Simulation summary

formula & space group & case & functional & remark & volume [Å³/atom] \\
\hline
MgAg2SiS4 & I-42m & - & r2SCAN & - & 21.7 \\
orthorhombic HfRhSi₂ & Pmn2₁ & - & TM & - & 14.8 \\
Fe2CoB2 & P2/m & - & HSE03 & doubtful: the cell isn't fully relaxed & 9.1 \\
monoclinic Cu₂NiSiO₄ & P2/m & - & HSE06 & - & 10.1 \\
trigonal ordered Mg₀.₅Zn₀.₅S₀.₇₅Se₀.₂₅ & P3m1 & [112̄0] axis strained uniaxially by +1% & r2SCAN & - & 22.0 \\
tetragonal RbMg₄Sb₃ & P4/mmm & under an applied pressure of 2 GPa & HSE06 & - & 29.1 \\
trigonal HfNi₂As₂ & P3̄m1 & - & LDA & - & 15.2 \\
trigonal Zr₃SeTe₅ & P3m1 & under biaxial strain of -0.8% in the (0001) plane & r2SCAN+D3(BJ) & - & 29.6 \\
tetragonal FePd & I4₁/amd & under biaxial strain of +0.5% in the (001) plane & MEAM (force field) & - & 13.6 \\
trigonal CaSn₂Te₃ & P3̄m1 & - & MS0 & - & 32.5 \\
rhombohedral W₂Si₃C₅ & R3m & - & HSE06 & - & 11.2 \\
cubic MgY₃O & Pm3̄m & - & N12 & - & 21.9 \\